r2SCAN+rVV10 gives Ag2K3Cl5 in Imm2, No. 44 a total (electronic + ionic) dielectric constant of 7.2. r2SCAN+rVV10 predicts that cubic perovskite CsMgCl3 in Pm-3m (anion: Cl) has a hydrolysis reaction energy ΔE for HCl generation of 0.25 eV per H₂O. optB86b-vdW gives NbK2OBr5 in Imm2, No. 44 a polar well depth of 12.5 meV atom⁻¹ and a ferroelectric switching barrier of 12.5 meV atom⁻¹. Boltzmann equation in PET-MAD, on a structure that the potential relaxed and DFT didn't gives Rb2NaTaO4 in Pc (temperature: 300) a MLIP-predicted mean relative line width of the phonon modes at room temperature from the Peierls-Boltzmann equation of 15.1 %.